Hf on the Zr site in ZrAg in R3̄m, no. 166 (1 in 16) was studied in DFT-PBEsol, where its substitution energy equals 0.13 eV.
Ge on the Si site in CoNi₃Si₈ in Pm3̄m, no. 221 (1 in 16) was studied in DFT-PBE, where its substitution energy equals 0.59 eV.
In on the Pt site (site 3 of 3) in Pt₃Se₄Te₂ in P3m1, no. 156 (1 in 12) was studied in rev-vdW-DF2, where its substitution energy equals -0.30 eV.
In substituting for Sn (next to 2 Au and 4 Cu) in AuCu3Sn4 in P2/m (1 in 16) was studied in PET-MAD-S 1.6 (machine-learned potential), where its substitution energy equals -0.13 eV.
Br substituting for S in 2H-SnS2 in P-3m1 (under +1.6% of biaxial strain in the (0001) plane, 1 in 18) was studied in PET-MAD-S 1.6+D3(BJ) (machine-learned potential), where its substitution energy equals -0.63 eV.
Si on the Co site in nickel cobalt sulphide in I4₁/amd, no. 141 (1 in 8) was studied in PET-OMat-S (machine-learned potential), where its substitution energy equals -0.35 eV.
Cl on the Se site in zincblende beryllium selenide (1 in 27) was studied in SevenNet-l3i5 (machine-learned potential), where its substitution energy equals -0.61 eV.
Within PET-OMAD-S (machine-learned potential), Ta substituting for W in WPt2 in Immm (1 in 9) is found to have a substitution energy of -1.30 eV.
Within rSCAN, Mg on the Li site in NaLiAl₂O₄ in Pc, no. 7 (1 in 4) (remark: doubtful: it includes the strain energy of another functional's geometry) is found to have a substitution energy of 1.83 eV.
Within SevenNet-0 (machine-learned potential), In on the Sn site in HfSnO₄ in Pmn2₁, no. 31 (1 in 4) is found to have a substitution energy of 1.56 eV.
Within DFT-r2SCAN, Sb on the Si site (next to 3 Ge, 5 Mo and 2 Si) in Mo₃GeSi₅ in Fmm2, no. 42 (1 in 15) is found to have a substitution energy of 2.29 eV.
S on the As site in SrCu₄As₂ in R3̄m, no. 166 (1 in 8) was studied in DFT-r2SCAN, where its substitution energy equals -0.28 eV.
Within PBE+D3(BJ), N on the O site (site 1 of 3) in zinc diselenite in Pbcn, no. 60 (1 in 20) (remark: doubtful: it includes the strain energy of another functional's geometry) is found to have a substitution energy of 3.99 eV.
Within DFT-PBE, Ba substituting for Sr in SrBe3O4 in P-62c (1 in 6) is found to have a substitution energy of 0.46 eV.
Within PW91, Na on the Mg site (site 3 of 3) in Mg₅ZnO₆ in Cmmm, no. 65 (1 in 20) (remark: doubtful: it includes the strain energy of another functional's geometry) is found to have a substitution energy of 3.94 eV.
Within DFT-r2SCAN, O substituting for N (site 2 of 5) in Ga6N5P in P3m1 (1 in 15) is found to have a substitution energy of -0.66 eV.
Al on the Si site in stishovite (silicon(IV) oxide) (1 in 8) was studied in RPBE (remark: doubtful: it includes the strain energy of another functional's geometry), where its substitution energy equals 0.80 eV.
As on the Sn site in Nb₂CSn MAX phase (1 in 8) was studied in DFT-PBEsol, where its substitution energy equals -0.26 eV.
Within r2SCAN+rVV10, Ti on the Zr site in ZrTa₂C₃ in P3̄m1, no. 164 (1 in 4) is found to have a substitution energy of 0.23 eV.
Bi on the Ge site (site 1 of 2) in SnGe₂Sb₂Te₆ in Cm, no. 8 (1 in 6) was studied in r2SCAN+rVV10, where its substitution energy equals 0.07 eV.
Within DFT-PBEsol, B substituting for C in Si2CGe in P3m1 (1 in 9) (remark: doubtful: it includes the strain energy of another functional's geometry) is found to have a substitution energy of -1.62 eV.
Within r2SCAN+rVV10, Ge on the Sb site in indium monoantimonide (1 in 16) (remark: doubtful) is found to have a substitution energy of 0.77 eV.
Zn on the Li site in RbLi₂H₃ in P3̄m1, no. 164 (1 in 8) was studied in PET-OMat-S+D3(BJ) (machine-learned potential), where its substitution energy equals 1.89 eV.
Within MACE-MPA-0 (machine-learned potential), Hg on the Tl site in AuCu3-type LaTl₃ (1 in 24) is found to have a substitution energy of 0.03 eV.
Cd substituting for Al in Al in Fm-3m (1 in 27) was studied in r2SCAN+SOC (remark: doubtful), where its substitution energy equals 0.67 eV.
Within DFT-PBE, Sc on the Hf site in hafnium zirconate in I4̄m2, no. 119 (1 in 5) (remark: doubtful: it includes the strain energy of another functional's geometry) is found to have a substitution energy of 2.85 eV.
Mg on the In site in InFe₃O₆ in R3, no. 146 (1 in 4) was studied in DFT-PBEsol, where its substitution energy equals -2.11 eV.
Sb on the Hg site in K₂HgO₂ in I4/mmm, no. 139 (1 in 5) was studied in DFT-PBEsol (remark: doubtful), where its substitution energy equals -0.58 eV.
Within DFT-PBE, Zn substituting for Al in Cu2InAlO4 in R-3m (1 in 4) (remark: doubtful: it includes the strain energy of another functional's geometry) is found to have a substitution energy of 3.79 eV.
Zn on the Y site in Ga₃YN₄ in P4̄3m, no. 215 (1 in 4) was studied in DFT-PBEsol, where its substitution energy equals 3.36 eV.
Within DFT-PBEsol, Au on the Cu site in NiCuAl₃ in P3̄m1, no. 164 (1 in 6) is found to have a substitution energy of -0.23 eV.
Cd substituting for Sn in IrSn2 in Fm-3m (1 in 16) was studied in DFT-PBEsol (remark: doubtful), where its substitution energy equals 0.57 eV.